| compound | system | method | remark | result |
|---|---|---|---|---|
| 5-layer stack of WS2 in AbA CaC AbA BcB CaC stacking | bottom-up stacking notation, uppercase anions | rev-vdW-DF2 with spin-orbit coupling | not checked against measurements | E_VBM(Γ) − E_vac (top side) -5.447 eV; layer 1 contribution to the VBM (layers counted from the bottom) 1 %; layer 2 contribution to the VBM (layers counted from the bottom) 9 %; layer 3 contribution to the VBM (layers counted from the bottom) 29 %; layer 4 contribution to the VBM (layers counted from the bottom) 44 %; layer 5 contribution to the VBM (layers counted from the bottom) 16 % |
| stack of α-In2Se3 (fourfold side down), α-In2Se3 (fourfold side up) and α-In2Se3 (fourfold side down) (bottom to top) in AbBcA CaBbC AbBcA stacking | bottom-up stacking notation, uppercase anions | r²SCAN+rVV10 | not checked against measurements | Ev relative to the top-surface vacuum level (maximum at k = 0.30 × ΓM from Γ) -6.663 eV; layer 1 contribution to the VBM (layers counted from the bottom) 50 %; layer 2 contribution to the VBM (layers counted from the bottom) 50 %; layer 3 contribution to the VBM (layers counted from the bottom) 0.00 %; Γ-valley conduction band edge Ec relative to the vacuum level on the upper side -5.819 eV; contribution of layer 1 from the bottom to the conduction band minimum 12 % |
| 5-layer stack of BN in Ab Bc Ab Ba Cb stacking | bottom-up stacking notation, uppercase anions | rev-vdW-DF2 with spin-orbit coupling | not checked against measurements | VBM at K relative to the vacuum level above -6.038 eV; layer 1 contribution to the VBM (layers counted from the bottom) 0.00 %; layer 2 contribution to the VBM (layers counted from the bottom) 0.00 %; layer 3 contribution to the VBM (layers counted from the bottom) 0.00 %; layer 4 contribution to the VBM (layers counted from the bottom) 0.00 %; layer 5 contribution to the VBM (layers counted from the bottom) 100 % |